{"formula": "trigonal Ba₃LaO₉Ta₂", "sg": "P3̄m1, no. 164", "case": "titanium substitutional on tantalum, 1 out of 6", "xc": "r²SCAN+rVV10", "substitutional energy [eV]": -1.7}
{"formula": "tetragonal CN₂NbTi₂", "sg": "I4/mmm, no. 139", "xc": "r2SCAN", "D(E) averaged from about 0.4 eV below to about 0.4 eV above EF [states/eV per atom]": 0.371}
{"formula": "monoclinic Ge₂S₈SiSn", "sg": "P2, no. 3", "xc": "LAK", "remark": "doubtful: it includes the strain energy of another functional's geometry", "enthalpy of formation [eV per atom]": -0.5}
{"formula": "tetragonal CuNi₅", "sg": "P4/mmm, no. 123", "xc": "r2SCAN", "lattice parameter a [Å]": 2.467, "c lattice constant [Å]": 10.50, "density [g/cm^3]": 9.276, "average distance from each atom to its closest neighbor [Å]": 2.449, "shortest interatomic distance [Å]": 2.440}
{"formula": "tetragonal Ag₂SiTe₄Zn", "sg": "I4̄2m, no. 121", "case": "neutral vacant tellurium site, 32-atom cell, chemical potentials of the pure elements", "xc": "r²SCAN+D3(BJ)", "formation energy [eV]": 2.1}
{"formula": "cubic AlCr₁₂GaGe₂", "sg": "Fm3̄, no. 202", "xc": "r2SCAN", "D(E) averaged from about 0.4 eV below to about 0.4 eV above EF [states/eV per atom]": 0.679, "energy relative to the composition-weighted average of Cr₆GaGe and Cr₆AlGe in their Pm3̄ forms [meV/atom]": -1.405}
{"formula": "trigonal AlAs₃Ga₅N₃", "sg": "P3m1, no. 156", "case": "zinc substitutional on gallium (site 5 of 5), 1 out of 15", "xc": "r2SCAN", "substitutional energy [eV]": 0.1}
{"formula": "monoclinic As₂BaMnO₈", "sg": "C2/m, no. 12", "case": "(100) surface, film 4.0 angstroms in thickness", "xc": "r2SCAN", "remark": "not the ground state", "electron affinity χ [eV]": 6.5}
{"formula": "Y4NbN5", "sg": "I4", "case": "(110) surface, 5.3 Å film", "xc": "LDA", "computed E_gap [eV]": 0.0}
{"formula": "orthorhombic AlAu₄In₃Ti₄", "sg": "Imm2, no. 44", "xc": "SG4", "enthalpy of formation [eV per atom]": -0.4}
{"formula": "hexagonal Ir₃Ru", "sg": "P6₃/mmc, no. 194", "case": "cobalt substitutional on ruthenium, 1 out of 6", "xc": "r2SCAN", "D(E) averaged from about 0.4 eV below to about 0.4 eV above EF [states/eV per atom]": 1.045, "spin polarization near EF [%]": -1.89, "total spin moment per cell [Bohr magnetons]": 3.034, "highest spin moment of any atom [Bohr magnetons]": 2.151}
{"formula": "trigonal ordered SnS₁.₅Te₀.₅", "sg": "P3m1, no. 156", "case": "germanium substitutional on tin (next to 3 S and 3 Te), 1 out of 8", "xc": "mBEEF", "remark": "doubtful: it includes the strain energy of another functional's geometry", "substitutional energy [eV]": 0.6}
{"formula": "rhombohedral BiIMgSr", "sg": "R3̄m, no. 166", "case": "atomically thin sheet, 2L", "xc": "HSE06+D3", "computed E_gap [eV]": 1.9}
{"formula": "Al₂Ba₃Sn₂", "case": "(100)-oriented slab, roughly 11 Å in thickness, outermost Al sites occupied by Ga", "xc": "r2SCAN", "computed E_gap [eV]": 0.0}
{"formula": "monoclinic ferric arsenate", "case": "nickel substitutional on iron, 1 out of 8", "xc": "r2SCAN", "remark": "not the ground state; doubtful: a missing or small moment may come from starting with too little spin, or none", "total spin moment per cell [Bohr magnetons]": 36}
{"formula": "cubic La₂PdRu", "sg": "Fm3̄m, no. 225", "case": "(110) surface, film 12.6 angstroms in thickness", "xc": "mBEEF", "remark": "doubtful: it includes the strain energy of another functional's geometry", "E_surf [J/m^2]": 0.7}